[PBEsol on r2SCAN geometries] Y_Ru substitutional defect in amorphous Ru70Ta30, averaged over sites (remark: not checked against measurements; a learned potential made the glass; only 1 site gave a value; sites were chosen for an easy hop of the host's atom): vacancy-mediated migration barrier into an adjacent Ru vacancy = 0.22 eV